DFT results

When the (C_{S}–W_{Mo}) defect complex in molybdenite (moly disulfide) (P63/mmc) (2H polytype, at the measured lattice, charge 0, Cs symmetry, atom: the defect's C, with 1 W and 2 Mo as neighbours) is calculated with DFT (r2SCAN), the ω_E (stiffest axis, all other atoms clamped) is 636 cm^-1, the single-atom vibrational frequency along the axis of intermediate stiffness with all other atoms frozen is 598 cm^-1 and the single-atom vibrational frequency in the softest direction with all other atoms frozen is 576 cm^-1.
We ran rev-vdW-DF2 on cyclo[C(CH2)CHCHCHCH]* + O* → cyclo[C(CH)CHCHCHCH]* + OH* on Ir(100) and found that its stretched C-H bond length in the TS geometry (bond breaking) is 1.56 angstrom, its forming H-O bond distance at the TS is 1.12 angstrom, its imaginary frequency of the transition state (magnitude, rigid slab) is 903 cm^-1, its Q_ads^TS (Bader, net) is -0.77 e and its zero-point vibrational energy correction to the forward reaction barrier is -0.16 eV.
When wurtzite-type AlN with calcium substituted on 25% and tin on 25% of the cation sites (fully relaxed, single Al24Ca12Sn12N48 SQS) is calculated with r2SCAN+rVV10, the mass per unit volume is 4.268 g/cm^3, the effective frequency of polar phonons polarised perpendicular to c is 508 cm^-1 and the effective polar-mode frequency along the c-axis is 460 cm^-1.
We ran DFT (r2SCAN) on Pd at the fcc Cu Σ13 (431)[-111] symmetric tilt boundary (solute concentration at the boundary of 1 atom/0.98 nm²) (remark: only its sign was checked against measurements) and found that its effect of solute on work of separation, per solute atom, Rice-Wang (positive = cohesion-enhancing, negative = embrittling), without solute rearrangement to other surface sites is 0.24 eV and its change in work of separation per area, solute retained at the site exposed by cleavage is 0.04 J/m².